r²SCAN+rVV10 run on La5Bi4Se (Immm) finished: resistivity times mean free path along worst axis = 52.2 ×10⁻¹⁶ Ω m²
DFT (r2SCAN) run on ZrCu3Ge2 (C2/m) finished: resistivity times mean free path along worst axis = 24.7 ×10⁻¹⁶ Ω m²
DFT (r2SCAN) run on Pd7GaP2 (I4/mmm) finished: resistivity times mean free path along worst axis = 21.0 ×10⁻¹⁶ Ω m²
DFT (r2SCAN) run on La2Pt4SbAs3 (P-4m2) finished: resistivity times mean free path along worst axis = 46.1 ×10⁻¹⁶ Ω m²
DFT (r2SCAN) run on ordered Mg0.5Zn2.5Ga (Immm) finished: resistivity times mean free path along worst axis = 13.0 ×10⁻¹⁶ Ω m²
DFT (r2SCAN) run on AuZnIn2 (Amm2) finished: resistivity times mean free path along worst axis = 12.0 ×10⁻¹⁶ Ω m²
DFT (r2SCAN) run on Zr2Ti3Al (P-62c) finished: resistivity times mean free path along worst axis = 26.1 ×10⁻¹⁶ Ω m²
DFT (r2SCAN) run on Hf4TaZn3 (P4/mmm) finished: resistivity times mean free path along worst axis = 93.1 ×10⁻¹⁶ Ω m²
DFT (r2SCAN) run on Pd8Al2Sn (Immm) finished: resistivity times mean free path along worst axis = 15.5 ×10⁻¹⁶ Ω m²
DFT (r2SCAN) run on Zr3NiGe2 (Pnma) finished: resistivity times mean free path along worst axis = 42.6 ×10⁻¹⁶ Ω m²
DFT (r2SCAN) run on Ti2Ni3PdAl2 (P-4m2) finished: resistivity times mean free path along worst axis = 10.3 ×10⁻¹⁶ Ω m²
DFT (r2SCAN) run on platinum digermanide (P-1) finished: resistivity times mean free path along worst axis = 33.8 ×10⁻¹⁶ Ω m²
r²SCAN+rVV10 run on Ag5BiTe6 (C2/m) finished: resistivity times mean free path along worst axis = 17.4 ×10⁻¹⁶ Ω m²
DFT (r2SCAN) run on MgPdIn (Pnma) finished: resistivity times mean free path along worst axis = 15.4 ×10⁻¹⁶ Ω m²
DFT (r2SCAN) run on Sc4Al3Sn (Pmm2) finished: resistivity times mean free path along worst axis = 27.5 ×10⁻¹⁶ Ω m²
DFT (r2SCAN) run on La2ThRe2N6 (I4/mmm) finished: resistivity times mean free path along worst axis = 275 ×10⁻¹⁶ Ω m²
DFT (r2SCAN) run on Nb6MoRu3 (P2_1/m) finished: resistivity times mean free path along worst axis = 22.3 ×10⁻¹⁶ Ω m²
DFT (r2SCAN) run on Pd9Au2Bi4 (P-3m1) finished: resistivity times mean free path along worst axis = 32.0 ×10⁻¹⁶ Ω m²
DFT (r2SCAN) run on La5IrAu2N (Cmc2_1) finished: resistivity times mean free path along worst axis = 55.1 ×10⁻¹⁶ Ω m²
DFT (r2SCAN) run on BaCo2GeP (I4mm) finished: resistivity times mean free path along worst axis = 36.5 ×10⁻¹⁶ Ω m²
DFT (r2SCAN) run on La2RuIr3Si4 (P-4m2) finished: resistivity times mean free path along worst axis = 26.8 ×10⁻¹⁶ Ω m²
DFT (r2SCAN) run on La2Os2Ge2C (C2/m) finished: resistivity times mean free path along worst axis = 39.4 ×10⁻¹⁶ Ω m²
DFT (r2SCAN) run on Sc4In5Al2 (P2/m) finished: resistivity times mean free path along worst axis = 39.4 ×10⁻¹⁶ Ω m²
DFT (r2SCAN) run on Ag4OF2 (C2/m) finished: resistivity times mean free path along worst axis = 589 ×10⁻¹⁶ Ω m²